Calculated properties

GGA-PBEsol predicts that FeRh4AgGa2 (space group #123) has a heat of formation of -0.31 eV atom⁻¹.